formula	symmetry	case	functional	result
Nb3CN2	P-6m2, no. 187	neutral C-on-N antisite (C_N), supercell size: 24 atoms	DFT (PBE)	density of states within about 0.4 eV of the Fermi level 0.427 states/eV per atom
MnP	Pnma, no. 62	(100)-oriented surface, 5.2 Å thin film	DFT (PBEsol)	magnetic moment 1.1 μB/atom
TaMo3S8	Pmm2	neutral Mo vacancy (site 3 of 3), 24-atom cell, from the pure elements	PBE+D3(BJ)	formation energy 5.6 eV
Ag	R-3m, no. 166	-	r2SCAN meta-GGA	density of states within about 0.2 eV of the Fermi level 0.271 states/eV per atom; mean Fermi velocity 13.63 10⁵ m/s